Formula; Symmetry; Method; Result
MnTl3Cl6; P-1; r²SCAN+U+rVV10; Mn-projected spin moment magnitude from a calculation with spin-orbit coupling 4.37 μB
RbZnPuF6; Imma; r²SCAN+U; "Pu-projected spin moment magnitude from a calculation with spin-orbit coupling 4.28 μB; net spin moment with SOC 4.86 μB per formula unit"
CrBeCsTe3; Cmcm; r²SCAN+rVV10; "Cr-projected spin moment magnitude from a calculation with spin-orbit coupling 3.28 μB; net spin moment with SOC 3.07 μB per formula unit"
RaSrBiCmO6; P-1; r²SCAN; magnitude of the Cm spin magnetic moment with spin-orbit coupling 6.04 μB
CrHf3Se8; R-3m; r²SCAN+rVV10; Cr-projected spin moment magnitude from a calculation with spin-orbit coupling 2.83 μB
NpY2Rb2O6; C2/m; r²SCAN+U; Np-projected spin moment magnitude from a calculation with spin-orbit coupling 2.46 μB
KTl2ReCl8; P2/m; r²SCAN+rVV10; "Re-projected spin moment magnitude from a calculation with spin-orbit coupling 1.35 μB; net spin moment with SOC 1.95 μB per formula unit"
PtRuNi3; P-1; r²SCAN; "Ni-projected spin moment magnitude from a calculation with spin-orbit coupling 0.75 μB; Ru-projected spin moment magnitude from a calculation with spin-orbit coupling 0.87 μB; Pt-projected spin moment magnitude from a calculation with spin-orbit coupling 0.25 μB; net spin moment with SOC 3.22 μB per formula unit"
HfZrCo; Ima2; r²SCAN; Co-projected spin moment magnitude from a calculation with spin-orbit coupling 0.79 μB
PuSrCl4; C2/c; r²SCAN+U; "Pu-projected spin moment magnitude from a calculation with spin-orbit coupling 5.25 μB; net spin moment with SOC 5.88 μB per formula unit"
UMg2Na3Te6; C2/m; r²SCAN+rVV10; U-projected spin moment magnitude from a calculation with spin-orbit coupling 1.53 μB
Sc2CoPt; P4/mmm; r²SCAN; "Sc-projected spin moment magnitude from a calculation with spin-orbit coupling 0.18 μB; Co-projected spin moment magnitude from a calculation with spin-orbit coupling 1.50 μB; net spin moment with SOC 0.75 μB per formula unit"
NaCmBr4; P-1; r²SCAN+rVV10; magnitude of the Cm spin magnetic moment with spin-orbit coupling 6.56 μB
CaMnTeO6; P-31c; r²SCAN+U; Mn-projected spin moment magnitude from a calculation with spin-orbit coupling 2.61 μB
Ga4Ir2Co; R-3m; r²SCAN; "Co-projected spin moment magnitude from a calculation with spin-orbit coupling 1.27 μB; net spin moment with SOC 1.10 μB per formula unit"
CrPbCs2Cl6; I4/m; r²SCAN+U+rVV10; Cr-projected spin moment magnitude from a calculation with spin-orbit coupling 3.44 μB